DFT results

We ran r²SCAN on B$_3$AlN$_3$As [Pm] and found that its average distance from B to its 2 nearest neighbors is 1.495 angstrom.

We ran r²SCAN on Y$_3$LuB$_4$ (yttrium lutetium boride) [Cm] and found that its average distance from B to its 2 nearest neighbors is 1.704 angstrom.